hybrid DFT (HSE06) run on α-quartz SiO2, Al_Si–B_Si (remark: shallow levels aren't counted) finished: lowest stable charge = -2 e
DFT (r2SCAN) run on HoHSe [P-6m2], (0001) surface, ending in half a plane of Se over HoH (remark: 4f levels left out) finished: empty surface states below conduction bottom = 0.16 eV, tensile surface stress averaged over directions = -0.4 N/m
DFT (r2SCAN) run on Ag3F8 [P21/c, #14], (11-1) surface, half a plane of F termination above F, Ag, half a plane of F and F, from the bulk band edges finished: electron affinity = 8.12 eV
hybrid DFT (HSE06) run on bixbyite Y2O3, Ca_Y–Hf_Y (remark: at or just beyond a band edge in HSE06) finished: transition level above valence band (-1/-2) = 5.77 eV, transition level below conduction band (-1/-2) = -0.11 eV
DD-RSH-CAM run on ZnInGaO4 [R3m, #160], Ag_In defect finished: emission width at 300 K (hole capture at charge -1) = 0.56 eV
DFT (r2SCAN) run on MnFeCuGe2 [Pmma], (100) surface, ending in MnCu over FeGe2 and, on the other side, ending in FeGe2 over MnCu finished: mean surface energy = 1.40 J/m², mean tensile surface stress averaged over directions = 0.2 N/m
DFT (r2SCAN) run on CuTi(PO4)2 [P21/m, #11], (010) surface, O termination above O and CuTiP2O4 finished: outer atoms move out from slab middle (O) = -0.25 Å
DFT (r2SCAN) run on HfZrO4 [Pc, #7], W_Hf–V_O, ordered mixed crystal finished: transition level above valence band (+4/+3) = 2.34 eV, transition level above valence band (+3/+2) = 2.37 eV, transition level above valence band (+2/+1) = 2.69 eV, transition level above valence band (+1/0) = 3.06 eV, transition level above valence band (0/-2) = 3.75 eV
r²SCAN+rVV10 with HSE06 band edges run on CdGa4Sb4Se [R3m], Si on Ga's site, site 3a at 0 0 0.6, in the growth that favours it most finished: formation energy with Fermi level in mid gap = 0.57 eV
DFT (r2SCAN) run on Sc2MgO [R-3m], (10-11) surface, ending in Mg over Sc finished: work function = 3.53 eV
r²SCAN with HSE06 band edges run on sulvanite Cu3NbS4 [P-43m, #215], V_S defect finished: unpaired electrons (charge +1) = 1, unpaired electrons (charge 0) = 0.00, unpaired electrons (charge -1) = 1
r²SCAN+rVV10 run on Pd(SO4)2 [C2/m, #12], (100) surface, O termination above S, O and 2 O finished: tensile surface stress averaged over directions = 0.2 N/m
r²SCAN+U run on NiFeO(PO4) [Pnma], (001) surface, ending in 2 O over Fe finished: calculated gap at face = 2.48 eV
DFT (r2SCAN) run on Ca5Zn3 [I4/mcm, #140], (110) surface, half a plane of Ca2Zn2 termination above 2 Ca finished: tensile surface stress averaged over directions = 0.4 N/m
DFT (r2SCAN) run on ThCr2Si2-type BaCo2As2, (101) surface, As termination above Co finished: surface energy = 0.86 J/m²
DD-RSH-CAM run on chalcopyrite AgAlS2, Cr_Al defect finished: transition level above valence band (+1/0) = 0.36 eV, transition level below conduction band (+1/0) = 3.49 eV, transition level above valence band (0/-1) = 1.62 eV, transition level below conduction band (0/-1) = 2.23 eV
DFT (r2SCAN) run on CaMg3SiN4 [I41/a, #88], (110) surface, Ca termination above Ca and N, from the bulk band edges finished: ionization potential = 3.56 eV
r²SCAN+rVV10 run on Bi2Te2Se0.733S0.267 [R-3m, #166], statistically disordered mixed crystal finished: mean nearest neighbour distances (Bi–Se) = 3.09 Å, mean nearest neighbour distances (Bi–S) = 3.03 Å
hybrid DFT (HSE06) run on β-Si3N4, Hf_Si–O_i (remark: the host may rearrange around O_i(-2)) finished: binding energy (positive if they attract) (Hf_Si(0) + O_i(-2) → Hf_Si–O_i(-2)) = 1.29 eV
hybrid DFT (HSE06) run on BN1−xAsx (x = 0.071) [P63/mmc, #194], statistically disordered mixed crystal (remark: The cell didn't keep the structure that is given, since its atoms moved up to 2.0 Å from their sites and it was strained by 18%, so its values are those of a distorted form) finished: calculated band gap with spin-orbit coupling = 4.09 eV
r²SCAN with HSE06 band edges run on BaTe2O6 [Cmcm, #63] finished: p type limit above valence band = 1.02 eV, n type limit below conduction band = 0.71 eV
DFT (r2SCAN) run on HfCoGa [P-62m], (10-10) surface, ending in HfCoGa over Ga finished: work function = 4.42 eV
r²SCAN with HSE06 band edges run on Bi25VO40 [C2, #5], Vac_Bi defect, Wyckoff 4c, x = 0.25, y = 0.05, z = 0.43, in the chemical potential limit that most favors the defect finished: formation energy with Fermi level at valence band top (charge +3) = 1.53 eV, formation energy with Fermi level at valence band top (charge +2) = 1.91 eV, formation energy with Fermi level at valence band top (charge -3) = 5.71 eV
DFT (r2SCAN) run on HoPd2Ge2 [I4/mmm, #139], (001) surface, Ho termination above Ge and, on the other side, Ge termination above 2 Pd finished: mean surface energy = 1.34 J/m², mean tensile surface stress averaged over directions = 0.5 N/m
r²SCAN+rVV10 run on GeSb2Te4 [Pbam, #55], (110) surface, Sb termination above 2 Te, from the bulk band edges finished: electron affinity = 4.25 eV
DFT (r2SCAN) run on YbSb2S4 [Pnma, #62], (101) surface, S termination above Sb finished: work function = 4.87 eV
r²SCAN+rVV10 run on Y5AgTe4 [I4/m, #87], (001) surface, Y5AgTe4 termination above Y5AgTe4 finished: outer atoms move out from slab middle (Te) = 0.27 Å, outer atoms move out from slab middle (Ag) = -0.18 Å
PBE0 run on w-AlN, C_N–V_Al (remark: C_N–v_Al(+3) can rearrange into a lower defect; C_N–v_Al(+3) may not be converged; C_N–v_Al(+2) can rearrange into a lower defect; C_N–v_Al(+2) may not be converged; C_N–v_Al can rearrange into a lower defect) finished: transition level above valence band (+3/+2) = 1.29 eV
DFT (r2SCAN) run on Ba3CaPdO6 [R-3c, #167], (11-20) surface, 2 Ba termination above 2 O finished: surface energy = 0.85 J/m²
DFT (r2SCAN) run on Fe2Pt3 [Fdd2, #43], (010) surface, Pt termination above Fe finished: moment within spheres of topmost atoms (Pt) = 0.37 μB, moment within spheres of topmost atoms (Fe) = 3.44 μB
r²SCAN+rVV10 with HSE06 band edges run on rock-salt BaSe [Fm-3m], interstitial Se, in the growth that favours it most finished: formation energy with Fermi level at valence band top (charge +2) = 0.64 eV, formation energy with Fermi level at valence band top (charge +1) = 1.03 eV, formation energy with Fermi level at valence band top (charge 0) = 1.46 eV, formation energy with Fermi level at valence band top (charge -2) = 6.58 eV
DFT (r2SCAN) run on tetragonal LaOF, (101) surface, OF termination above La finished: surface energy = 0.66 J/m²